Simulation summary

## MgPd2Sn (Fm-3m, cubic)
r2SCAN meta-GGA results
heat of formation: -0.67 eV per atom

## Nb2CSe2 (R-3m, rhombohedral)
r²SCAN+rVV10 results
heat of formation: -0.88 eV per atom

## beta-HgCrO4
r²SCAN+rVV10 results
heat of formation: -1.34 eV per atom

## ThCu2 (P6/mmm)
r2SCAN meta-GGA results
heat of formation: -0.18 eV per atom

## CuTaTe2 (P21/m, monoclinic)
r²SCAN+rVV10 results
heat of formation: -0.16 eV per atom

## AcIrGaSn2 (P4/nmm, tetragonal), NM calculation
r2SCAN meta-GGA results
heat of formation: -0.65 eV per atom

## ordered Mg0.75Zn0.25Te (P-43m, cubic)
BEEF-vdW results
heat of formation: -0.72 eV per atom

## Lu2ScNi2 (R-3)
r2SCAN meta-GGA results
heat of formation: -0.37 eV per atom

## ZnAl8As9 (I-4m2, tetragonal)
r2SCAN meta-GGA results
heat of formation: -0.54 eV per atom

## GdAl3(BO3)4 (C2, monoclinic)
r2SCAN meta-GGA results
heat of formation: -3.07 eV per atom

## PdAu2TiO6 (C2/m)
rev-vdW-DF2 results
heat of formation: -1.02 eV per atom

## Tb3CuSnS7 (P63)
r2SCAN meta-GGA results
heat of formation: -1.68 eV per atom

## CaRh3 (R-3m)
r2SCAN meta-GGA results
heat of formation: -0.28 eV per atom

## YPd (Cmcm, orthorhombic)
r2SCAN meta-GGA results
heat of formation: -0.92 eV per atom
lab value: YPd (phase not stated): formation enthalpy -0.984 eV/atom (298 K, high temperature calorimetry)

## CaSO4 (I-4, tetragonal)
r2SCAN meta-GGA results
heat of formation: -2.22 eV per atom
lab value: CaSO4 (orthorhombic, Cmcm): formation enthalpy -1434.1 kJ/mol (298 K)

## AcOBr (P4/nmm, tetragonal)
r²SCAN+rVV10 results
heat of formation: -3.35 eV per atom